According to DFT (r2SCAN), AuCuRh₂Ta₂ (P4mm) (superlattice with 1/1 periodicity) has a density of states within about 0.4 eV of the Fermi level of 0.556 states/eV per atom.
At the DFT (PBEsol) level, HfNb₂ (Cmcm) shows a density of states within about 0.4 eV of the Fermi level of 1.338 states/eV per atom.
At the DFT (r2SCAN) level, Ce2CuAgO2S2 (P-4m2) (1 + 1 superlattice) shows a density of states within about 0.4 eV of the Fermi level of 0.708 states/eV per atom, a spin polarisation near the Fermi level of 94.92 % and a largest spin moment on one atom of 0.907 μB.
At the DFT (PBEsol) level, CdTe (P6₃/mmc) shows a density of states within about 0.4 eV of the Fermi level of 0.296 states/eV per atom.
According to DFT (PBEsol), ordered Ni₂Al₀.₅Ga₀.₅SiGe₂ (P1) (superlattice with 1/1 periodicity) has a density of states within about 0.4 eV of the Fermi level of 0.252 states/eV per atom.
According to DFT (PBEsol), Pd4Al3Ga3 (P2/m) (1 + 1 superlattice) has a density of states within about 0.4 eV of the Fermi level of 0.246 states/eV per atom.
At the SCAN level, PtTe (P6₃/mmc) shows a density of states within about 0.4 eV of the Fermi level of 0.515 states/eV per atom.
According to rSCAN, WAl5 (P6322) has a density of states within about 0.4 eV of the Fermi level of 0.171 states/eV per atom.